Simulation summary

- monoclinic HfO2 (space group P21/c), Hg on Hf's site, net spin 1 μB at charge -3 and 0 μB at charge -4, in a metastable form at charge -3: DFT-r2SCAN (remark: one charge is never the lowest (negative U); it has rearranged away from the named sites; the host also self-traps holes; such barriers missed their lab check, and real ones can be far lower) classical barrier to hole trapping by the defect in charge state -4, from configuration-coordinate curves 1.21 eV, Marcus barrier height for hole trapping at the defect with charge -4 0.55 eV
- α-quartz SiO2 (space group P3221), Ir on Si's site, net spin 2 μB at charge -1 and 1 μB at charge -2: DFT-HSE06 (remark: from an extrapolated curve; such barriers missed their lab check, and real ones can be far lower) classical barrier for electron capture at charge state -1 (configuration-coordinate diagram) 0.01 eV
- diamond cubic silicon (space group #227), B interstitial, spin state with total moment 1 μB for defect charge 0 and 0 μB for defect charge -1: DFT-r2SCAN (remark: one charge is never the lowest (negative U); such barriers missed their lab check, and real ones can be far lower) classical barrier for electron capture at charge state 0 (configuration-coordinate diagram) 0.00 eV, Marcus barrier for conduction-band electron capture by the 0 charge state 0.00 eV, Marcus barrier height for hole trapping at the defect with charge -1 0.19 eV
- wurtzite gallium(III) nitride, F interstitial, spin state with total moment 0 μB for defect charge +1 and 1 μB for defect charge 0: HISS (remark: a lower electronic state was found; one charge is never the lowest (negative U); one vibration describes it poorly; such barriers missed their lab check, and real ones can be far lower) classical barrier for electron capture at charge state +1 (configuration-coordinate diagram) 0.29 eV, classical barrier to hole trapping by the defect in charge state 0, from configuration-coordinate curves 0.42 eV
- 4H-SiC (space group P63mc), W on Si's site, on the quasi-cubic site of Si, net spin 1 μB at charge +1 and 2 μB at charge 0: HISS (remark: such barriers missed their lab check, and real ones can be far lower) classical barrier for electron capture at charge state +1 (configuration-coordinate diagram) 1.82 eV, Marcus barrier for conduction-band electron capture by the +1 charge state 1.40 eV, Marcus barrier height for hole trapping at the defect with charge 0 1.58 eV
- IGZO (InGaZnO₄) (space group #10), Ga self-interstitial, ordered cation arrangement, net magnetization 1 μB (q = +2), 0 μB (q = +1), local-minimum rather than ground-state structure for q = +1: DFT-r2SCAN (remark: one charge is never the lowest (negative U); the same atoms are lower as another defect; such barriers missed their lab check, and real ones can be far lower) classical barrier for electron capture at charge state +2 (configuration-coordinate diagram) 0.10 eV, classical barrier to hole trapping by the defect in charge state +1, from configuration-coordinate curves 0.32 eV
- diamond-cubic Ge (space group Fd-3m), Ta on Ge's site, net spin 1 μB at charge 0 and 2 μB at charge -1: DD-r2SCAN (remark: from an extrapolated curve; such barriers missed their lab check, and real ones can be far lower) classical barrier to hole trapping by the defect in charge state -1, from configuration-coordinate curves 0.40 eV
- beta-silicon nitride, defect pair of a missing Si atom and a missing N atom, nitrogen site having 3 silicon neighbours, mean distance 1.74 Å, excess of spin-up over spin-down worth 0 μB at charge -1 and 1 μB at charge -2, charge -2 relaxed to a metastable form: DFT-r2SCAN (remark: one charge is never the lowest (negative U); one vibration describes it poorly; the carrier changes its orbital on the way; from an extrapolated curve; such barriers missed their lab check, and real ones can be far lower) classical barrier for electron capture at charge state -1 (configuration-coordinate diagram) 0.00 eV, Marcus barrier for conduction-band electron capture by the -1 charge state 0.08 eV, classical barrier to hole trapping by the defect in charge state -2, from configuration-coordinate curves 0.02 eV, Marcus barrier height for hole trapping at the defect with charge -2 0.04 eV
- monoclinic ZrO2 (space group P21/c), Li on Zr's site, net spin 1 μB at charge -2 and 0 μB at charge -3: DFT-r2SCAN (remark: one charge is never the lowest (negative U); such barriers missed their lab check, and real ones can be far lower) classical barrier for electron capture at charge state -2 (configuration-coordinate diagram) 1.03 eV